CoNi3 (P63/mmc, hexagonal) | DFT-PBEsol | magnetic moment 0.89 μB per atom; vs expt.: Co0.25Ni0.75 (alloy, fcc, Fm-3m): saturation moment per atom = 0.876 μB (298 K)